DFT results

## Zr₂SnS₆ in C2/m, monoclinic
mBEEF results
calculated band gap: 1.11 eV